tetragonal Ag4Mg3 (I4/mmm)
functional: DFT-r2SCAN
plasma frequency ω_p: 7.84 eV
rms band velocity at the Fermi level: 12.5 ×10⁵ m/s
ρ·λ: 10.3 ×10⁻¹⁶ Ω m²
lowest plasma frequency ω_p: 7.78 eV
ħω_p (max): 7.96 eV
ρλ product along the best axis: 10.0 ×10⁻¹⁶ Ω m²